Calculated properties

## gas-phase reaction MoOCl4 + HOSiH2OSiH2OH → MoO(OSiH2OSiH2OH)Cl3 + HCl, path: proton relay through the neighboring OH; second reactant: a molecular model of a pair of neighbouring silanols; surface modeled: silica
ωB97M-V//ωB97X-D3(BJ) results
remark: not checked against measurements; the direct proton transfer may be lower
Δ‡H at 298 K (singlet PES, referenced to separated reactants): -2.5 kJ mol⁻¹

## gas-phase abstraction pathway from IrCl3 + CH3 to IrCl2 + CH3Cl
ωB97M-V//ωB97X-D3(BJ) results
remark: this method missed its lab check on activation energies; strong spin-orbit coupling is left out
ΔH‡ for the quartet channel at T = 298 K referenced to the isolated reactants: -2.6 kJ mol⁻¹

## gas-phase abstraction Ir(acac)(cod) + OH → Ir(CH3C(O)CHC(CH2)O)(cod) + H2O, acac: acetylacetonate, cod: 1,5-cyclooctadiene
r2SCAN-D4//ωB97X-D3(BJ) results
remark: the same calculation in ωB97M-V missed its lab check on activation energies; part of the path wasn't followed, so the barrier may be higher
ΔH‡(298 K) relative to separated reactants on the doublet surface: -53.8 kJ mol⁻¹

## the gas-phase reaction Al(OMe)3 + NH3 → Al(NH2)(OMe)2 + MeOH
ωB97M-V//PBE0-D3(BJ) results
remark: not checked against measurements; the saddle lies below the separated products; the reactants first form a complex; the barrier from the reactants' complex may be much higher
one-step enthalpic barrier at 298 K, measured from the isolated reactants: -30.5 kJ mol⁻¹
single-step activation free energy from separated reactants at 298 K and 1 bar: 12 kJ mol⁻¹
single-step activation free energy from separated reactants at 500 K and 1 bar: 42 kJ mol⁻¹
single-step activation free energy from separated reactants at 700 K and 1 bar: 71 kJ mol⁻¹